Computed values

HSE gives strontium yttrium copper selenide (SrYCuSe₃) (Pnma, orthorhombic) a calculated band gap of 1.93 eV. r2SCAN+rVV10 gives Ba6Sb3As (P21/c) an electron mass (at 14° from a) of 0.28 m_e and an electron mass (across that direction) of 0.34 m_e. r2SCAN+rVV10 gives thallium bismuth plutonium selenide (Tl₃BiPu₃Se₈) (R-3m, rhombohedral) an energy of formation of -1.18 eV per atom. r2SCAN+rVV10 shifted to the HSE06 gap gives CuIn5Se8 (P-42m) a refractive index at long wavelengths of 2.74, an electronic permittivity of 7.51, a refractive index at 589 nm of 2.97, a birefringence at long wavelengths of 0.080, a birefringence at 589 nm of 0.178 and an onset of direct absorption at 1 per μm of 1.16 eV. r²SCAN predicts that Mg₄In₇Ga intermetallic (P-1, triclinic) has an electrons per atom (filled shells, Ga 4p) of 2.1 and a band centre from the Fermi level (filled shells, Ga 4p) of -3.33 eV. r²SCAN predicts that Sc₈CTe₄S₃ (R-3m, rhombohedral) has a plasma frequency of 2.10 eV, a rms Fermi velocity of 3.12 ×10⁵ m/s, a resistivity times mean free path of 38.1 ×10⁻¹⁶ Ω m², a lowest plasma frequency of 1.21 eV, a highest plasma frequency of 2.42 eV and a resistivity times mean free path along best axis of 29.6 ×10⁻¹⁶ Ω m². r2SCAN+rVV10 predicts that RbCuSbCl₆ (P1, triclinic) has a volume of 26.5 Å³ per atom. r²SCAN gives Pd₆Cu₃In intermetallic (P2₁/m, monoclinic) a nearest neighbours (Pd–Cu) of 2.53 Å, a nearest neighbours (Pd–Pd) of 2.63 Å and a nearest neighbours (Pd–In) of 2.67 Å.